First-principles data

1. bilayer of a-Al$_{2}$O$_{3}$ on top of a-SiO$_{2}$, Al atom (bonded to 1 H at 1.56 Å and 3 O at 1.72 to 1.83 Å; bonded to the added H; 0.5 Å into the amorphous SiO2 from the interface) at interstitial H (charge -1; 1.4 Å into the amorphous SiO2 from the interface) in a stack: r2SCAN ΔSCF on HSE06 geometries (remark: atoms' shifts narrowly missed their lab check; one small model of the interface; the frozen core made Al's shifts 12% off in test molecules; not converged with the cell's size) Al 2p core-level shift (CLS) referenced to the same atom in the defect-free cell -1.61 eV
2. bilayer of a-Al$_{2}$O$_{3}$ on top of a-InGa$_{3}$Zn$_{2}$O$_{8}$, Al atom (bonded to 4 O at 1.71 to 1.86 Å; 1.9 Å from the defect's centre; 0.4 Å into the amorphous InGa3Zn2O8 from the interface) at N on O's site with added H (charge +6; 1.6 Å into the amorphous InGa3Zn2O8 from the interface) in a stack: PBEsol ΔSCF on HSE06 geometries (remark: atoms' shifts narrowly missed their lab check; one small model of the interface; includes a wider rearrangement of the stack; an unsure alignment; a final state kept from drawing electrons into an empty level; the frozen core made Al's shifts 12% off in test molecules) Al 2p core-level shift (CLS) referenced to the same atom in the defect-free cell 1.24 eV, initial-state contribution to the Al 2p core-level shift relative to the same atom without the defect 1.13 eV, contribution of final-state screening to the aluminum 2p XPS shift compared with the same atom without the defect 0.11 eV
3. bilayer of a-HfO$_{2}$ on top of a-Al$_{2}$O$_{3}$, Al atom (bonded to 4 O at 1.81 to 2.06 Å; 1.7 Å from the defect's centre; at the interface) at an O vacancy (charge -2; 0.5 Å into the amorphous HfO2 from the interface) in a stack: HSE06 ΔSCF (remark: atoms' shifts narrowly missed their lab check; one small model of the interface; includes a wider rearrangement of the stack; the frozen core made Al's shifts 12% off in test molecules) Al 2p core-level shift with respect to the mean binding energy in the interior of a-Al$_{2}$O$_{3}$ without the defect -0.75 eV
4. bixbyite diindium trioxide in Ia-3, defect pair of a Zr-on-In substitution and an Al-on-In substitution, charge +1, on the In site with 6 O at 2.18 Å and the In site with 6 O at 2.13 to 2.23 Å, atom: Al with 6 O at 1.96 to 2.03 Å, part of the defect: PBEsol ΔSCF on r2SCAN geometries (remark: such values missed their lab check, which had only other elements) Al 2p BE shift referenced to the aluminum-on-indium defect with charge 0 0.33 eV
5. Al$_{2}$O$_{3}$ on (001)-oriented Si, Al atom (bonded to 4 O at 1.75 to 1.79 Å; 3.2 Å from the defect's centre; 1.7 Å into the amorphous Al2O3 from the interface) at a Si dangling bond (backed by two Si and one O) with P in place of the Si (charge -1; spin moment 1 μB; 0.8 Å into the Si from the interface) in a stack: PBEsol ΔSCF on HSE06 geometries (remark: atoms' shifts narrowly missed their lab check; one small model of the interface; the mean of any spin-split line; includes a wider rearrangement of the stack; the frozen core made Al's shifts 12% off in test molecules) Al 2p core-level shift (CLS) referenced to the same atom in the defect-free cell -0.48 eV
6. amorphous Al2O3 between Mo(110) electrodes with 6.2 more O per nm², Al atom (bonded to 5 O at 1.81 to 1.94 Å; bonded to the added O; 2.6 Å into the amorphous Al2O3 from the electrode's outer plane) at interstitial O (1.1 Å outside the electrode's outer plane) in a stack: r2SCAN ΔSCF (remark: atoms' shifts narrowly missed their lab check; one small model of the interface; the stack has a lower, rebuilt form; the frozen core made Al's shifts 12% off in test molecules) Al 2p core-level shift (CLS) referenced to the same atom in the defect-free cell -0.03 eV
7. AlN (aluminium nitride), defect pair of a S-on-N substitution and a Mg-on-Al substitution, charge 0, atom: Al with 3 N at 1.85 to 1.87 Å and 1 S at 2.19 Å, 2.2 Å from the defect: PBEsol ΔSCF on r2SCAN geometries (remark: such values missed their lab check, which had only other elements) Al 2p BE shift vs. pristine crystal 0.18 eV
8. bilayer of a-Al$_{2}$O$_{3}$ on top of a-InGaZnO$_{4}$, Al atom (bonded to 4 O at 1.76 to 1.86 Å and 1 F at 1.91 Å; bonded to the added F; 0.2 Å into the amorphous InGaZnO4 from the interface) at an O vacancy with added F (charge +1; 0.7 Å into the amorphous Al2O3 from the interface) in a stack: PBEsol ΔSCF on HSE06 geometries (remark: atoms' shifts narrowly missed their lab check; one small model of the interface; includes a wider rearrangement of the stack; the frozen core made Al's shifts 12% off in test molecules; the band offset between the layers probably has the wrong sign) Al 2p core-level shift with respect to the mean binding energy in the interior of a-Al$_{2}$O$_{3}$ without the defect 0.00 eV, initial-state contribution to the Al 2p core-level shift relative to the mean line position inside defect-free amorphous Al$_{2}$O$_{3}$ 0.13 eV, final-state shift ΔE$_{FS}$(Al 2p) vs. the mean line inside a-Al$_{2}$O$_{3}$ without the defect -0.13 eV
9. amorphous Al2O3 on monolayer WSe2, Al atom (bonded to 5 O at 1.83 to 1.99 Å; 1.8 Å from the defect's centre; 2.2 Å into the amorphous Al2O3 from the interface) at an O dangling bond (backed by one Al) (charge -1; 1.4 Å into the amorphous Al2O3 from the interface) in a stack: HSE06 ΔSCF on HSE06+D3(BJ) geometries (remark: atoms' shifts narrowly missed their lab check; one small model of the interface; includes a wider rearrangement of the stack; a bond of the stack has broken; the frozen core made Al's shifts 12% off in test molecules) Al 2p core-level shift (CLS) referenced to the same atom in the defect-free cell 0.14 eV
10. monoclinic HfO2 in P21/c, Al on Hf's site next to Nb on Hf's site, charge 0, atom: Al with 6 O at 1.85 to 2.07 Å, part of the defect: PBEsol ΔSCF on r2SCAN geometries (remark: such values missed their lab check, which had only other elements) Al 2p BE shift referenced to the aluminum-on-hafnium defect with charge -1 0.13 eV
11. pseudomorphic Al0.25Ga0.75N on GaN(0001), Al atom (bonded to 4 N at 1.84 to 2.21 Å; 2.7 Å from the defect's centre; 0.8 Å into the Al0.25Ga0.75N from the interface at the Ga face (0001) of GaN) at an N vacancy (charge +3; 3.5 Å into the Al0.25Ga0.75N from the interface at the Ga face (0001) of GaN) in a stack: HSE06 ΔSCF (remark: atoms' shifts narrowly missed their lab check; one small model of the interface; the alloy is an ordered stand-in; the frozen core made Al's shifts 12% off in test molecules) Al 2p core-level shift (CLS) referenced to the same atom in the defect-free cell 1.56 eV
12. bilayer of a-ZrO$_{2}$ on top of a-Al$_{2}$O$_{3}$, Al atom (bonded to 5 O at 1.83 to 2.03 Å; 1.8 Å from the defect's centre; 1.7 Å into the amorphous Al2O3 from the interface) at an O vacancy (charge +2; 0.1 Å into the amorphous Al2O3 from the interface) in a stack: r2SCAN ΔSCF on HSE06 geometries (remark: atoms' shifts narrowly missed their lab check; one small model of the interface; includes a wider rearrangement of the stack; atoms move off their sites; the defect has rebonded away from its first site; the frozen core made Al's shifts 12% off in test molecules) Al 2p core-level shift (CLS) referenced to the same atom in the defect-free cell 0.66 eV
13. monoclinic zirconium(IV) oxide, defect pair of a La-on-Zr substitution and an Al-on-Zr substitution, charge -2, atom: Al with 6 O at 1.84 to 2.11 Å, part of the defect: PBEsol ΔSCF on r2SCAN geometries (remark: such values missed their lab check, which had only other elements) Al 2p BE shift referenced to the aluminum-on-zirconium defect with charge -1 -0.39 eV